First-principles data

Calculations on CdThTeO₆ (P312, #149) with r2SCAN+rVV10 yield a magnetic moment of 0.0 μB per atom.
Calculations on Cs2Sn2O3 (Pmn21) with r2SCAN+rVV10 yield a magnetic moment of 0.0 μB per atom.
With r2SCAN, we obtain for Lu₂NiIr (Fm-3m, #225) a magnetic moment of 0.0 μB per atom.
With r2SCAN, we obtain for Cs2BiF5 (P-1) a magnetic moment of 0.0 μB per atom.
With PBE, we obtain for γ-titanium aluminide a magnetic moment of 0.0 μB per atom.
Calculations on KYZnTe₃ (Cmcm, #63) with r2SCAN+rVV10 yield a magnetic moment of 0.0 μB per atom.
Calculations on Ce2Ru2Al (Cmce) with r2SCAN (remark: the magnetic order is undecided) yield a magnetic moment of 0.1 μB per atom.
Calculations on Li₂Ni₂O₃ (Pmmm, #47) with r2SCAN yield a magnetic moment of 0.0 μB per atom.
With PBEsol, we obtain for LuInO₃ (R-3, #148) a magnetic moment of 0.0 μB per atom.
Calculations on Li₃Ca₃Cu₂P₂ (R3m, #160) with r2SCAN yield a magnetic moment of 0.0 μB per atom.
With r2SCAN, we obtain for Ba2AlSbO6 (R-3m) a magnetic moment of 0.0 μB per atom.
Calculations on hafnium ditelluride (P6₃mc, #186) with r2SCAN+rVV10 yield a magnetic moment of 0.0 μB per atom.